Within LAK on r2SCAN geometries, a Ga atom (bonded to 4 O; 3.80 Å from the defect) at an O vacancy (charge 0; the missing O was bonded to 3 In and 1 Zn; nearest metals In at 1.7 Å, In at 2.1 Å, Zn at 2.3 Å, In at 2.4 Å and Zn at 3.3 Å) in amorphous indium gallium zinc oxide with an atomic ratio of In:Ga:Zn = 4:1:1 (remark: such values missed their lab check; a learned potential made the glass; it may ionize in a larger cell) is found to have a ⁷¹Ga QCC (C_Q) of -24.8 MHz.
Within LAK on r2SCAN geometries, a Ga atom (bonded to 4 O; 3.32 Å from the defect) at an O vacancy holding one H (charge -1; as H on metal; the missing O was bonded to 1 In, 1 Ga and 1 Zn; nearest metals In at 2.2 Å, In at 2.6 Å, Ga at 3.3 Å, Zn at 3.6 Å and Ga at 3.8 Å) in amorphous indium gallium zinc oxide with an atomic ratio of In:Ga:Zn = 2:1:1 (remark: such values missed their lab check; a learned potential made the glass; it may ionize in a larger cell; metals trap two of the electrons, and in HSE06 such forms are almost never as stable as charge +1; includes a lasting rearrangement of the glass) is found to have a ⁷¹Ga QCC (C_Q) of -19.4 MHz.
Within HSE06 on r2SCAN geometries, a Ga atom (bonded to 4 O; to 5 O without the defect; 2.49 Å from the defect) at an O vacancy holding two H (charge 0; as two H on metals; the missing O was bonded to 2 Ga and 1 Zn; nearest metals Ga at 1.9 Å, Zn at 2.1 Å, Ga at 2.5 Å, Ga at 3.1 Å and Zn at 3.4 Å) in InGaZnO4 in the amorphous phase (remark: such values missed their lab check; a learned potential made the glass) is found to have a ⁷¹Ga QCC (C_Q) of 10.2 MHz.
A Ga atom (with a share of the trapped electrons; neighbours O at 1.91, 2.03, 2.05 and 2.11 Å; nearest metal Ga at 2.41 Å; 4.09 Å from the defect) at interstitial H (charge -1; as a hydroxyl; nearest metals Ga at 2.5 Å, Ga at 2.6 Å, Ga at 2.6 Å, Ga at 2.7 Å and Ga at 3.0 Å) in Ga2O3 in the amorphous phase was studied in r2SCAN meta-GGA (remark: such values missed their lab check; a learned potential made the glass; metals trap two of the electrons, and in HSE06 such forms are almost never as stable as charge +1), where its ⁷¹Ga QCC (C_Q) equals -23.6 MHz and its electric field gradient asymmetry parameter equals 0.26.
A Ga atom (bonded to 4 O; 2.88 Å from the defect) at an O vacancy (charge +2; the missing O was bonded to 3 Ga; nearest metals Ga at 2.0 Å, Ga at 2.1 Å, Ga at 2.2 Å, Ga at 2.9 Å and Ga at 3.5 Å) in amorphous indium gallium zinc oxide with an atomic ratio of In:Ga:Zn = 1:4:1 was studied in LAK on r2SCAN geometries (remark: such values missed their lab check; a learned potential made the glass; includes a lasting rearrangement of the glass; the sign means little, as η is near 1), where its ⁷¹Ga QCC (C_Q) equals 12.9 MHz.
Within HSE06 on r2SCAN geometries, a Ga atom (with a share of the trapped electrons; neighbours O at 1.89, 1.89 and 1.98 Å; nearest metal Zn at 2.38 Å; 2.68 Å from the defect) at interstitial H (charge -1; as a hydroxyl; nearest metals Ga at 2.3 Å, Zn at 2.4 Å, Ga at 2.7 Å, Ga at 2.8 Å and Zn at 2.9 Å) in amorphous gallium zinc oxide with an atomic Ga:Zn ratio of 1:2 (remark: such values missed their lab check; a learned potential made the glass; metals trap two of the electrons, and in HSE06 such forms are almost never as stable as charge +1) is found to have a ⁷¹Ga QCC (C_Q) of -21.8 MHz and an electric field gradient asymmetry parameter of 0.74.
A Ga atom (bonded to 4 O; 2.50 Å from the defect) at interstitial H (charge +1; as a hydroxyl; nearest metals Zn at 2.4 Å, Ga at 2.4 Å, Ga at 2.5 Å, Ga at 2.5 Å and Zn at 2.6 Å) in amorphous indium gallium zinc oxide with an atomic ratio of In:Ga:Zn = 1:3:6 was studied in LAK on r2SCAN geometries (remark: such values missed their lab check; a learned potential made the glass; includes a lasting rearrangement of the glass), where its ⁷¹Ga QCC (C_Q) equals 22.6 MHz.
Within LAK on r2SCAN geometries, a Ga atom (bonded to 4 O; 3.22 Å from the defect) at interstitial H (charge -1; as a hydroxyl; nearest metals Zn at 2.3 Å, Ga at 2.5 Å, Zn at 2.6 Å, In at 2.8 Å and Zn at 2.9 Å) in amorphous indium gallium zinc oxide with an atomic ratio of In:Ga:Zn = 4:2:3 (remark: such values missed their lab check; a learned potential made the glass; it may ionize in a larger cell; metals trap two of the electrons, and in HSE06 such forms are almost never as stable as charge +1; includes a lasting rearrangement of the glass) is found to have a ⁷¹Ga QCC (C_Q) of 10.0 MHz.
A Ga atom (bonded to 4 O at 1.77 to 1.88 Å) (the lower in coupling of 2 such) in amorphous Ga-Zn oxide (Ga:Zn = 5:1) (defect-free, quenched sample 2) was studied in LAK on r2SCAN geometries (remark: such values missed their lab check; a learned potential made the glass; the sign means little, as η is near 1), where its ⁷¹Ga QCC (C_Q) equals -24.7 MHz.
Within LAK on r2SCAN geometries, a Ga atom (bonded to 4 O; 3.54 Å from the defect) at interstitial H (charge -1; as H on metal; nearest metals Zn at 1.6 Å, In at 2.1 Å, Ga at 2.4 Å, Ga at 3.1 Å and Ga at 3.2 Å) in amorphous indium gallium zinc oxide with an atomic ratio of In:Ga:Zn = 1:3:2 (remark: such values missed their lab check; a learned potential made the glass; usually not the lowest form at this charge; includes a lasting rearrangement of the glass) is found to have a ⁷¹Ga QCC (C_Q) of -14.9 MHz.
A Ga atom (neighbours O at 1.84, 1.91, 2.07 and 2.15 Å; H at 1.68 Å; nearest metal Zn at 2.94 Å; 1.68 Å from the defect) at an O vacancy holding one H (charge -1; as H on metal; the missing O was bonded to 1 In, 1 Ga and 1 Zn; nearest metals Ga at 1.9 Å, Zn at 1.9 Å, In at 2.2 Å, In at 3.5 Å and Ga at 3.5 Å) in amorphous indium gallium zinc oxide with an atomic ratio of In:Ga:Zn = 2:1:2 was studied in r2SCAN meta-GGA (remark: such values missed their lab check; a learned potential made the glass; it may ionize in a larger cell; metals trap two of the electrons, and in HSE06 such forms are almost never as stable as charge +1), where its ⁷¹Ga QCC (C_Q) equals -17.5 MHz and its electric field gradient asymmetry parameter equals 0.77.
A Ga atom (bonded to 5 O at 1.85 to 2.07 Å) in amorphous indium gallium zinc oxide with an atomic ratio of In:Ga:Zn = 2:2:1 (defect-free, quenched sample 3) was studied in r2SCAN meta-GGA (remark: such values missed their lab check; a learned potential made the glass), where its ⁷¹Ga QCC (C_Q) equals -15.2 MHz and its electric field gradient asymmetry parameter equals 0.71.